HSE predicts that a Ga vacancy near the interface of SiO₂ on the polar faces of GaN (5.9 Å into the GaN from interface 1 (Ga-face (0001) GaN against SiO₂), site bonded to 4 N) (remark: one site in one model; not converged with the cell's size; an unsure charge correction; this method missed its lab check) has an ε(-1/-2) − E_VBM, GaN of 1.66 eV, a depth of the (-1/-2) level below the GaN conduction band minimum of 1.55 eV, a -1/-2 trap level above the valence band edge of amorphous SiO₂ of 2.68 eV, a depth of the (-1/-2) defect level below the conduction band edge of amorphous SiO₂ of 4.79 eV, an ε(-2/-3) − E_VBM, GaN of 2.09 eV and a depth of the (-2/-3) level below the GaN conduction band minimum of 1.12 eV.
HISS gives an N vacancy near the interface of Al2O3 on GaN(0001) (0.9 Å into the GaN from interface 2, the N face, (000-1), of GaN against Al2O3) (remark: one site in one model; a metastable level in HSE06; the same calculation in HSE06 missed its lab check) an ε(+2/+1) − E_VBM, GaN of 0.73 eV.
TASK predicts that F on N's site with added H near the interface of Si3N4 on the polar faces of GaN (1.2 Å into the GaN from interface 1, the Ga face, (0001), of GaN against Si3N4) (remark: one site in one model; its depth differs with its charge; the same calculation in HSE06 missed its lab check) has an ε(+3/+1) − E_VBM, GaN of 1.66 eV.
HSE predicts that an interface-adjacent H interstitial in the HfO₂/GaN(0001) heterostructure (HfO₂ on N-face GaN(0001̄), interface 2, 2.4 Å deep in the GaN, 1 N neighbours for q = +1, 3 Ga for q = -1) (remark: one site in one model; a metastable level; this method missed its lab check) has an ε(0/-1) − E_VBM, GaN of 1.47 eV, a depth of the (0/-1) level below the GaN conduction band minimum of 1.74 eV, a 0/-1 trap level above the valence band edge of amorphous HfO₂ of 2.13 eV and a depth of the (0/-1) defect level below the conduction band edge of amorphous HfO₂ of 3.43 eV.